Computed values

WC run on AgBC4N4 (P-43m, #215), Sb dopant on a B site (SbB), 1-in-4 replacement (remark: doubtful: it includes the strain energy of another functional's geometry) finished: substitution energy E_sub = 4.05 eV
HSEsol run on ordered SrGa1.5Al2.5 (C222, #21) finished: electronic DOS in a window of about ±0.4 eV centered on the Fermi energy = 0.210 states/eV per atom
rVV10 run on In2ZrSe3 (indium zirconium selenide) (P2_1/m, #11) finished: theoretical gap between the highest occupied and lowest unoccupied levels = 0.000 eV
PBEsol run on LaTiSi (lanthanum titanium silicide) (P4/nmm, #129) finished: cell volume per atom = 21.7 A^3/atom
HSE06 run on InGa2Al3Sb6 (indium gallium aluminum antimonide) (R3, #146) finished: theoretical electronic band gap = 0.95 eV
PBEsol run on CaAlTaO5 (C2/c), Ge substituting for Al, 1 in 4 (remark: doubtful: the cells may be in different spin or electronic states, so their differences needn't come from the stated change) finished: theoretical width of the largest electronic gap close to E_F = 3.882 eV
PBEsol run on ordered In0.5Ga0.5Te, two-dimensional crystal (remark: doubtful) finished: conduction band minimum below the vacuum level = 4.01 eV
PET-OMat-S (machine-learned potential) run on Sr2Pd4Zn5 (Fmmm), In substituting for Zn (site 3 of 3), 1 in 15 finished: substitution energy E_sub = 0.08 eV
LDA run on SnGe2Si3N8 (R-3m, #166), neutral Sn on the Si site (SnSi), 28-atom simulation cell, with respect to the elemental phases (remark: doubtful: it includes the strain energy of another functional's geometry) finished: ΔE_f = 4.14 eV
HSE06 run on SrCaB4C4 (I422, #97) finished: cell volume per atom = 11.3 A^3/atom
PET-OMat-S (machine-learned potential) run on Sc2SbTe (P63/mmc) finished: single-crystal elastic constant C44 = 52.99 GPa, polycrystalline Poisson's ratio ν (Hill average) = 0.265, polycrystalline longitudinal sound velocity = 4.493 km s⁻¹, v_t (polycrystal) = 2.542 km s⁻¹, elastic Debye temperature θ_D = 285.3 K
vdW-DF2 run on ordered Tl2S0.5Se0.5 (C2/m, #12) finished: electronic DOS in a window of about ±0.2 eV centered on the Fermi energy = 0.062 states/eV per atom
r²SCAN+D3(BJ)-ATM+SOC run on ordered La4Ge2.5Sn0.5 (I-4, #82), neutral Sn on the Ge site (SnGe) (site 1 of 2), 28-atom simulation cell finished: electronic DOS in a window of about ±0.4 eV centered on the Fermi energy = 0.404 states/eV per atom
PBEsol run on Rb2Pt3Se4 (rubidium platinum selenide) (Fmmm, #69) finished: G_VRH = 7.97 GPa, Young's modulus (Voigt–Reuss–Hill average) = 21.35 GPa, polycrystalline Poisson's ratio ν (Hill average) = 0.340
r2SCAN run on Ca-Pd-Ga-Al compound CaPd4Ga2Al (R-3m, #166), (10-10) surface, film thickness 5.0 Å finished: electron work function = 3.93 eV
PBEsol run on SrCaSiO4 (P21/m), neutral Si vacancy, 28-atom cell finished: theoretical width of the largest electronic gap close to E_F = 2.953 eV, theoretical gap between the highest occupied and lowest unoccupied levels = 2.953 eV